Q: What does r²SCAN+rVV10 give for one Br atom on free-standing monolayer h-BN with a vacancy cluster of one N and its three nearest neighbours (remark: barely checked against measurements; bonds of the sheet break open)?
A: The energy relative to ½ Br₂, at its deepest site is -2.09 eV and the energy of the deepest site relative to adsorption on the pristine sheet is -2.73 eV.